orthorhombic Cu3Ba2P4 (space group Ibam) / r2SCAN meta-GGA / unscreened plasma energy of free electrons 2.86 eV / least unscreened plasma energy over polarisations 2.31 eV / lowest plasmon 12.92 eV / sunlight absorbed by an opaque piece 63 % / daylight through a 10 nm film 33 % / width of hyperbolic range 0.00 eV
SrScPt2Al (space group I-4m2) / r2SCAN meta-GGA / unscreened plasma energy of free electrons 3.98 eV / least unscreened plasma energy over polarisations 3.91 eV / lowest plasmon 13.06 eV / plasmonic quality −ε1/ε2 at 633 nm 0.04 / sunlight absorbed by an opaque piece 47 % / daylight through a 10 nm film 36 %
tetragonal ordered Hf0.5Zr0.5Au2 (space group P4/mmm) / r2SCAN meta-GGA / unscreened plasma energy of free electrons 2.88 eV / least unscreened plasma energy over polarisations 2.35 eV / lowest plasmon 11.07 eV / sunlight absorbed by an opaque piece 50 % / daylight through a 10 nm film 20 % / width of hyperbolic range 0.00 eV
tetragonal InRu2Zr3 (space group P4/mmm) / r2SCAN meta-GGA / unscreened plasma energy of free electrons 3.19 eV / least unscreened plasma energy over polarisations 3.05 eV / lowest plasmon 12.73 eV / sunlight absorbed by an opaque piece 42 % / daylight through a 10 nm film 18 % / width of hyperbolic range 0.00 eV
LaRhSe (space group P3m1) / r2SCAN meta-GGA / unscreened plasma energy of free electrons 1.57 eV / least unscreened plasma energy over polarisations 1.10 eV / lowest plasmon 13.04 eV / sunlight absorbed by an opaque piece 55 % / daylight through a 10 nm film 29 % / width of hyperbolic range 0.00 eV
rhombohedral Ga2Pd3S2 (space group R-3m) / r2SCAN meta-GGA / unscreened plasma energy of free electrons 3.17 eV / lowest plasmon 17.27 eV / plasmonic quality −ε1/ε2 at 633 nm 0.06 / sunlight absorbed by an opaque piece 46 % / daylight through a 10 nm film 41 % / width of hyperbolic range 0.00 eV
orthorhombic AuCu3Sc4 (space group Pmmm) / r2SCAN meta-GGA / unscreened plasma energy of free electrons 4.95 eV / least unscreened plasma energy over polarisations 4.74 eV / lowest plasmon 12.66 eV / plasmonic quality −ε1/ε2 at 633 nm 0.46 / sunlight absorbed by an opaque piece 40 % / daylight through a 10 nm film 55 %
orthorhombic NbZr3C4 (space group Cmmm) / r2SCAN meta-GGA / unscreened plasma energy of free electrons 5.05 eV / least unscreened plasma energy over polarisations 4.99 eV / lowest plasmon 16.55 eV / sunlight absorbed by an opaque piece 54 % / daylight through a 10 nm film 32 % / width of hyperbolic range 0.00 eV
TaW2Mo8 (space group C2/m) / r2SCAN meta-GGA / unscreened plasma energy of free electrons 6.86 eV / least unscreened plasma energy over polarisations 6.55 eV / lowest plasmon 10.96 eV / plasmonic quality −ε1/ε2 at 633 nm 0.02 / sunlight absorbed by an opaque piece 35 % / daylight through a 10 nm film 16 %
tetragonal IrCo2Zr5 (space group I4/mcm) / r2SCAN meta-GGA / unscreened plasma energy of free electrons 2.48 eV / least unscreened plasma energy over polarisations 2.39 eV / lowest plasmon 16.65 eV / plasmonic quality −ε1/ε2 at 633 nm 0.11 / sunlight absorbed by an opaque piece 38 % / daylight through a 10 nm film 20 %
hexagonal MnTiAs (space group P-62m) / r2SCAN meta-GGA / unscreened plasma energy of free electrons 2.36 eV / lowest plasmon 20.03 eV / sunlight absorbed by an opaque piece 46 % / daylight through a 10 nm film 25 % / mean interband ε2 from 800 to 2500 nm 35
Sc8CuC4 (space group I4/m) / r2SCAN meta-GGA / unscreened plasma energy of free electrons 1.77 eV / least unscreened plasma energy over polarisations 0.93 eV / lowest plasmon 12.32 eV / sunlight absorbed by an opaque piece 56 % / daylight through a 10 nm film 43 % / width of hyperbolic range 0.00 eV
monoclinic Pd4ScSb (space group C2/m) / r2SCAN meta-GGA / unscreened plasma energy of free electrons 4.72 eV / least unscreened plasma energy over polarisations 4.06 eV / lowest plasmon 11.67 eV / sunlight absorbed by an opaque piece 46 % / daylight through a 10 nm film 29 % / width of hyperbolic range 0.00 eV
monoclinic RhY6S5 (space group C2/m) / r2SCAN meta-GGA / unscreened plasma energy of free electrons 2.35 eV / least unscreened plasma energy over polarisations 2.17 eV / lowest plasmon 12.68 eV / plasmonic quality −ε1/ε2 at 633 nm 0.33 / sunlight absorbed by an opaque piece 52 % / daylight through a 10 nm film 52 %
orthorhombic In2Pt3Rh (space group Pmc2_1) / r2SCAN meta-GGA / unscreened plasma energy of free electrons 3.13 eV / least unscreened plasma energy over polarisations 2.48 eV / plasmonic quality −ε1/ε2 at 633 nm 0.25 / sunlight absorbed by an opaque piece 37 % / daylight through a 10 nm film 22 % / width of hyperbolic range 0.00 eV
tetragonal InTi2Zr (space group P4/mmm) / r2SCAN meta-GGA / unscreened plasma energy of free electrons 2.40 eV / least unscreened plasma energy over polarisations 2.09 eV / lowest plasmon 14.36 eV / sunlight absorbed by an opaque piece 43 % / daylight through a 10 nm film 21 % / width of hyperbolic range 0.00 eV
cubic UHO (space group F-43m) / r2SCAN meta-GGA / unscreened plasma energy of free electrons 1.31 eV / lowest plasmon 14.53 eV / sunlight absorbed by an opaque piece 67 % / daylight through a 10 nm film 60 % / mean interband ε2 from 800 to 2500 nm 15
Ti5NbC3 (space group C2/m) / r2SCAN meta-GGA / unscreened plasma energy of free electrons 3.17 eV / least unscreened plasma energy over polarisations 2.93 eV / sunlight absorbed by an opaque piece 50 % / daylight through a 10 nm film 28 % / mean interband ε2 from 800 to 2500 nm 22
cubic IrCoTiZr (space group F-43m) / r2SCAN meta-GGA / unscreened plasma energy of free electrons 3.83 eV / lowest plasmon 14.94 eV / sunlight absorbed by an opaque piece 48 % / daylight through a 10 nm film 24 % / mean interband ε2 from 800 to 2500 nm 30
tetragonal ordered BaPd2Sb0.5As1.5 (space group P-4m2) / r2SCAN meta-GGA / unscreened plasma energy of free electrons 3.77 eV / least unscreened plasma energy over polarisations 1.61 eV / lowest plasmon 12.50 eV / plasmonic quality −ε1/ε2 at 633 nm 0.72 / sunlight absorbed by an opaque piece 43 % / daylight through a 10 nm film 58 %
rhombohedral CoMn3W2 (space group R-3m) / r2SCAN meta-GGA / unscreened plasma energy of free electrons 3.37 eV / lowest plasmon 22.21 eV / sunlight absorbed by an opaque piece 39 % / daylight through a 10 nm film 13 % / mean interband ε2 from 800 to 2500 nm 48
tetragonal In8AuY2 (space group P4/mmm) / r2SCAN meta-GGA / unscreened plasma energy of free electrons 4.78 eV / least unscreened plasma energy over polarisations 3.74 eV / lowest plasmon 11.89 eV / plasmonic quality −ε1/ε2 at 633 nm 0.56 / sunlight absorbed by an opaque piece 29 % / daylight through a 10 nm film 17 %
tetragonal Pd7MgAs2Te2 (space group I4/mmm) / r2SCAN meta-GGA / unscreened plasma energy of free electrons 4.27 eV / least unscreened plasma energy over polarisations 2.92 eV / lowest plasmon 15.25 eV / plasmonic quality −ε1/ε2 at 633 nm 0.57 / sunlight absorbed by an opaque piece 32 % / daylight through a 10 nm film 24 %
orthorhombic SnIn5Pd6 (space group Cmmm) / r2SCAN meta-GGA / unscreened plasma energy of free electrons 6.67 eV / least unscreened plasma energy over polarisations 6.56 eV / lowest plasmon 11.56 eV / plasmonic quality −ε1/ε2 at 633 nm 0.57 / sunlight absorbed by an opaque piece 31 % / daylight through a 10 nm film 37 %